Simulation summary

Calculations on O1 Se1 Zr1 [P4/nmm, tetragonal] with r2SCAN meta-GGA yield a shear modulus of 79 GPa and a Young's modulus of 202 GPa.
Calculations on Ag1 Bi2 Te4 [P-3m1, trigonal] with r²SCAN+rVV10 yield a shear modulus of 14 GPa and a Young's modulus of 36 GPa.
Calculations on Ac1 Ga1 La1 N3 [C2/c, monoclinic] with r²SCAN+rVV10 yield a shear modulus of 61 GPa and a Young's modulus of 159 GPa.
With r²SCAN+rVV10, we obtain for Cl2 Hf1 [R3m, rhombohedral] a shear modulus of 28 GPa and a Young's modulus of 69 GPa.
With r²SCAN+rVV10, we obtain for Hf3 O16 Sn5 [C2, monoclinic] a shear modulus of 86 GPa and a Young's modulus of 226 GPa.
With r²SCAN+U+rVV10, we obtain for Cr2 Cu1 Na2 O8 [P-1, triclinic] a shear modulus of 20 GPa and a Young's modulus of 52 GPa.
With r2SCAN meta-GGA, we obtain for Pd27 Rh3 Y10 [I4/m, tetragonal] a shear modulus of 58 GPa and a Young's modulus of 153 GPa.
With r2SCAN meta-GGA, we obtain for CaNi4Sn2 [I4/mcm] a shear modulus of 36 GPa and a Young's modulus of 98 GPa.
Calculations on Nb4FeGa [P4/mcc] with r2SCAN meta-GGA yield a shear modulus of 94 GPa and a Young's modulus of 239 GPa.
With r2SCAN meta-GGA, we obtain for C7 Sc4 W4 [R3m, rhombohedral] a shear modulus of 157 GPa and a Young's modulus of 377 GPa.
With r2SCAN meta-GGA, we obtain for Al1 Fe1 Mn2 [Imm2, orthorhombic] a shear modulus of 77 GPa and a Young's modulus of 186 GPa.
With r²SCAN+rVV10, we obtain for NaWS3 [P-1] a shear modulus of 14 GPa and a Young's modulus of 37 GPa.